| Formula | System | Theory | Remark | ΔBE(Al 2p3/2) vs. the substrate peak [eV] |
|---|---|---|---|---|
| clean α-Al2O3(0001) | surface Al atom (bonded to 3 O, and to C of the adsorbate; 0.7 Å above the adsorbate-free surface's top heavy atom) beside reacted SiHMe3 (split into C2H7Si (on Al and O) and CH3 (on Al)), coverage 0.73 per nm² | HSE06 ΔSCF on r2SCAN+rVV10 geometries | its lab check passed, but had no case like this; other products may be lower | -0.65 |